According to HSE06, wurtzite GaN (space group P63mc) has an on-site spring constant k$_{min}$ of gallium in the most compliant direction of 18.4 eV/Å², a Ga self-force constant in the principal direction of intermediate stiffness of 19.4 eV/Å² and an on-site force constant of Ga along the stiffest direction of 19.4 eV/Å².

At the optB88-vdW//rev-vdW-DF2 level, the reaction Ta(NH2)I4* → Ta(HI)(NH)I3* on N-terminated ε-TaN(10-11) (remark: the same calculation in rev-vdW-DF2 missed its lab check; the barrier may be far too high, as the path may not begin at the reactant's lowest pose; only an estimate, as no saddle converged; a reactant or product has no intact minimum) shows a forward barrier E$_a$,fwd, referenced to the adsorbed reactant of 3.20 eV.

According to r2SCAN on r2SCAN+rVV10 geometries, a Br atom (bonded to H, and to Al of the surface; donating an H bond to F) of intact adsorbed HBr on amorphous Al2O3 with 7.2 F per nm² (coverage 0.90 per nm²) (remark: one small patch, and a learned potential made the glass; the surface is metastable, as it has a lower form; a bond of the surface opens) has a Q$_{Bader}$ of Br (ground state) of -0.35 e, a Bader charge of Br with the core hole (hole charge included) of 0.28 e and a screening electrons gained by the adsorbate with the core hole (Bader count, which overstates charge transfer) of 0.17.

At the ωB97M-V//r2SCAN+rVV10 with a CCSD(T) cluster correction level, the etch step (*Si)3Si(OH) + HF(g) → (*Si)3SiF + H2O(g) (HF replacing OH) on Si(111), with one OH on each top Si atom (1.15 nm² cell) (remark: not checked against measurements) shows an adsorption energy of the unreacted molecule (negative = exothermic) of -0.66 eV, a ΔE$_{rxn}$ (separated reactants → separated products) of -0.27 eV, a reaction energy from the separated reactants to the adsorbed products, before desorption of -0.56 eV and a desorption energy of the product molecule of 0.29 eV.

At the rev-vdW-DF2 level, the reaction RuCp2* + O* → Ru(cyclo[CCHCHCHCH])(Cp)* + OH* on Ru(0001) (remark: this method missed its lab check) shows an E$_a$ relative to separately adsorbed reactants of 0.83 eV.

According to ωB97M-V//ωB97X-D3(BJ), the gas-phase oxidative addition Ru(acac)2(CO) + HCl → RuH(acac)2Cl(CO) (acac: acetylacetonate) (remark: this method missed its lab check on activation energies) has an enthalpy of activation at 298 K (singlet pathway, from separated reactants) of 52.2 kJ/mol.

At the ωB97M-V//r2SCAN+rVV10 level, the reaction NH2* → NH2(g) (desorption of a radical) at a surface C atom on otherwise H-covered 4H-SiC(000-1) (a neighbouring C bears H, 0.98 nm² cell) (remark: not checked against measurements) shows a ΔE$_{des}$ of 3.71 eV.

According to rev-vdW-DF2, CH$_2$NH(ads) → CHNH(ads) + H(ads) on the Mo(110) surface has a C-H separation at the saddle point for the dissociating bond of 1.50 Å, a magnitude of the TS imaginary frequency with the slab atoms held fixed of 872 cm-1, a q$_{ads}$(TS), net Bader charge of -1.04 e and a ΔE$_{ZPE}$‡ for the forward reaction of -0.12 eV.

According to r2SCAN, an O atom (bonded to 2 In and 1 Ga at 1.92 to 2.12 Å) in amorphous In-Ga-Zn oxide (In:Ga:Zn = 2:2:1) (defect-free, quenched sample 4) (remark: such values missed their lab check; a learned potential made the glass) has a ¹⁷O NMR quadrupolar coupling parameter C_Q of 3.50 MHz and an EFG asymmetry parameter η of 0.75.

According to r2SCAN+rVV10, one H2 molecule in a-Al$_2$SiO$_5$ (at one cell's limiting aperture, a ring window of 5 Al, 1 Si and 6 O atoms, centered 1.75 Å from the closest atom of the undeformed glass, nearest contact H–O 1.90 Å) (remark: not checked against measurements; a learned potential made the glass; counted from a lower form of the glass) has an E$_a$ for diffusion (highest transition state on the easiest route through the glass vs. the most stable site) of 1.29 eV.

According to optB88-vdW//r2SCAN+rVV10, butyl(dimethylamino)dimethylsilane adsorbed on amorphous Si$_3$N$_4$ film surface with NH$_2$ and NH site densities of 4.3 and 4.3 nm⁻², respectively (2.33 nm² of surface per supercell) (remark: not checked against measurements; one patch of a glass that a learned potential made; the slab has a lower form) has an adsorption energy of the intact molecule, negative when bound of -1.04 eV.

At the scalar-relativistic PBE0 level, an isolated neutral Cl–Hg atom pair (lowest state found, E(AB) − E(A) − E(B)) (remark: not checked against measurements) shows an interaction energy at a separation of 0.3 Å of 7929.1 eV, an interaction energy at a separation of 0.35 Å of 5343.8 eV, an interaction energy at a separation of 0.4 Å of 3712.8 eV, an interaction energy at a separation of 0.45 Å of 2635.8 eV, an interaction energy at a separation of 0.5 Å of 1915.6 eV and an interaction energy at a separation of 0.6 Å of 1081.4 eV.

According to HSE06 (relaxed in HSE06), substitutional N on the O site in amorphous In-Ga-O (In:Ga = 2:1) (first shell of the O site before the defect is introduced: Ga at 1.83 Å, In at 2.11 and 2.19 Å) (remark: a learned potential made the glass; not checked against measurements, and a related check on crystals missed; the RPA puts such levels lower in energy; one site in one model) has a (+1/-1) defect level below the bottom of the conduction band of 0.66 eV.

At the PBEsol ΔSCF on r2SCAN+rVV10 geometries level, a C atom (bonded to H and 2 C; one of 3 alike) of intact adsorbed benzaldehyde on bare Cu(111) slab (areal coverage of 1.14 per square nanometer) (remark: not checked against measurements) shows a core-level C 1s binding-energy shift (relative to C bonded to H and 2 C in gaseous benzaldehyde, 1.39 and 1.39 Å from its heavy neighbours, after adding the adsorbate-free surface's work function) of -1.56 eV.

According to r2SCAN with HSE06 band edges, an aluminum interstitial defect in beta-MoSi$_2$ (remark: an unsure finite-size correction; a charge may not be stable; a lower state may be missing; the guest may have taken a host atom's site; such peaks were too low in GaN; this method missed its lab check on levels) has an E$_{em}$ (radiative e⁻ capture, initial charge +2) of 0.20 eV.

According to LDA on r2SCAN+rVV10 geometries, a free-standing (100) film of 10 cation layers cut from brookite (Pbca) TiO2 (indexed on a 9.2 × 5.4 × 5.1 Å cell, bare) (remark: not checked against measurements) has a surface energy γ (mean of both faces) of 1.2 J m⁻² and an absolute difference in E$_{vac}$ between the top and bottom surfaces of 0.02 eV.